Calculated properties

Bi₃Sb [R3m, no. 160] / DFT (r2SCAN) / density 8.73 g/cm³ / energy above competing phases 8 meV/atom / cohesive energy 2.35 eV/atom / states at Fermi level 0.07 per eV per atom
Ca₄RhZn₃ [Pmm2, no. 25] / DFT (r2SCAN) / density 3.80 g/cm³ / energy above competing phases 21 meV/atom / cohesive energy 2.60 eV/atom / states at Fermi level 0.57 per eV per atom
C₆H₄SBr₂ [P2₁/c, no. 14] / r2SCAN+rVV10 / density 2.46 g/cm³ / energy above competing phases 248 meV/atom / cohesive energy 4.63 eV/atom
YNiGa₂ [Cmcm, no. 63] / DFT (r2SCAN) / density 6.95 g/cm³ / energy above competing phases 15 meV/atom / cohesive energy 4.31 eV/atom / states at Fermi level 0.35 per eV per atom
Ba₃ZnO₄ [I4/mcm, no. 140] / r2SCAN+rVV10 / density 6.12 g/cm³ / energy above competing phases 159 meV/atom / cohesive energy 4.91 eV/atom
Y₄Mo₄O₁₁ [Pbam, no. 55] / r2SCAN+U / density 6.08 g/cm³ / energy above competing phases 107 meV/atom
monoclinic lithium metatitanate / r2SCAN+rVV10 / density 3.49 g/cm³ / energy above competing phases -64 meV/atom / cohesive energy 5.69 eV/atom; vs lab value: density 3.42 g/cm³
Bi₅In₂O₁₂ [C2/m, no. 12] / DFT (r2SCAN) / density 8.86 g/cm³ / energy above competing phases 85 meV/atom / cohesive energy 3.92 eV/atom / states at Fermi level 0.22 per eV per atom